Calculated properties

We ran r2SCAN on intermetallic Ca₂Ir [Fm3̄m] and found that its bulk modulus is 51 GPa. When the lanthanum zirconium nitride La₄ZrN₄ [C2/m] is calculated with r2SCAN, the formation energy is -1.42 eV/atom. When Nb₄In₃Bi₈PO₂₈ [P2/m] is calculated with HSE06, the volume is 13.5 Å³/atom. When the (101) facet of magnesium indium germanide Mg₃In₂Ge₃ [Pnma] is calculated with PBEsol, the surface energy is 0.63 J/m2.